{"compound": "Gd5C6Cl3", "space_group": "C2/m", "method": "r²SCAN", "average volume per atom [A^3/atom]": 18.6}